r2SCAN and r2SCAN+rVV10 gives Rb4YbI6 in R-3c an εs of 6.
r2SCAN+rVV10 gives TiGeTe6 in C2/m a calculated lowest direct bandgap including spin-orbit interaction of 0.41 eV.
r2SCAN+U+rVV10 gives VOCl in Pmmn a formation energy per atom of -2.1 eV atom⁻¹. Measurements on it find a formation enthalpy of -607 kJ/mol (298.15 K).
r2SCAN+rVV10 gives antimony trisulfide in P2_1/c (temperature: 300 K) a median group velocity vg of the heat carriers in the direction of maximum thermal conductivity of 1.5 km/s and a median τph (heat carriers, highest-κ direction) of 14 ps.
r2SCAN meta-GGA gives Ti3GaC2 in P6_3/mmc (temperature: 600 K) (remark: metallic, and in good metals electrons carry most of the heat; by r2SCAN, their part is 38 W/(m K) at 300 K; the lattice part leaves out scattering by electrons, so may be too high) a lattice thermal conductivity of 8.0 W/m-K, a lattice thermal conductivity κl in the absence of isotopic disorder of 8.2 W/m-K, a κ_lat (grain size 100 nm) of 5.9 W/m-K, a thermal diffusivity due to phonons of 2.6 mm²/s, a volumetric specific heat at constant volume of 3.06 MJ/(m³ K) and a heat-capacity-weighted anharmonic phonon linewidth as a percentage of frequency of 1.9.
r2SCAN+rVV10 predicts that LiBa2GaS4 in P21/m has a hull distance of 0.0 meV atom⁻¹, an E_coh per atom of 4.53 eV atom⁻¹ and a density of 4.03 g cm⁻³.
r2SCAN meta-GGA gives AlCr4Se8 in F-43m (temperature: 600 K) a median free path of the heat carriers of 44 nm, a median group velocity of heat-carrying phonons of 2.1 km/s and a median lifetime of heat-carrying phonons of 14 ps.
HSE06 + spin-orbit coupling predicts that electron carriers in Y3ScS6 in P2_1/m has a Seebeck coefficient at 900 K and a carrier concentration of 1e+18 cm⁻³ of -605 μV/K, a Seebeck coefficient at 900 K and a carrier concentration of 1e+19 cm⁻³ of -407 μV/K, a Seebeck coefficient at 900 K and a carrier concentration of 1e+20 cm⁻³ of -212 μV/K and a Seebeck coefficient at 900 K and a carrier concentration of 1e+21 cm⁻³ of -54 μV/K.
HSE06 + spin-orbit coupling gives Cu2CrS4 in I-42m a thermopower of the undoped material at 600 K assuming DOS-proportional scattering of 696 μV/K and a thermopower of the undoped material at 900 K assuming DOS-proportional scattering of 577 μV/K.
r2SCAN meta-GGA gives Ba3PtAl10O20 in C2/m a wavenumber of the highest-lying longitudinal polar phonon of 986 cm-1.
r2SCAN+rVV10 gives Sr8N4S in F-43m (temperature: 300 K) a median free path of the heat carriers of 25 nm, a median group velocity of heat-carrying phonons of 2.4 km/s and a median lifetime of heat-carrying phonons of 11 ps.
r2SCAN + spin-orbit coupling gives p-type carriers in BaAl2Te4 in Cccm a Seebeck coefficient at room temperature and a carrier concentration of 1e+18 cm⁻³ of 541 μV/K, a Seebeck coefficient at room temperature and a carrier concentration of 1e+19 cm⁻³ of 345 μV/K, a Seebeck coefficient at room temperature and a carrier concentration of 1e+20 cm⁻³ of 165 μV/K and a Seebeck coefficient at room temperature and a carrier concentration of 1e+21 cm⁻³ of 47 μV/K.
HSE06 hybrid DFT gives C14H8CuF4N4O4 in P-1 a high-frequency relative permittivity of 2.62, a refractive index of 1.62, an optical birefringence of 0.272, a R (below Eg) of 0.056 and an αel of 30.2 Å³ per formula unit.
r2SCAN + spin-orbit coupling gives BaAg2TiSe3S in P1 (remark: The undoped crystal's own electrons and holes change the coefficient by 10 μV/K or more up to 10¹⁸ per cm³ at 900 K, and the second set's often at heavier doping and lower temperature too. Those values hang on the gap, and on giving electrons and holes the same relaxation time. r2SCAN usually makes a gap too narrow. HSE06 gives these bands a gap of 1.33 eV) a ni at 600 K of 7.2e+16 cm^-3 and a ni at 900 K of 1.6e+18 cm^-3.
r2SCAN+U gives AlVAsO6 in P4_2nm (remark: without LO-TO splitting) a highest Γ-point phonon frequency of 839 cm-1.
r2SCAN meta-GGA predicts that strontium metatantalate in P4/mmm has a hull distance of 27 meV atom⁻¹, an E_coh per atom of 7.13 eV atom⁻¹, a density of 7.35 g cm⁻³ and a formation enthalpy with spin-orbit coupling of -3.266 eV atom⁻¹.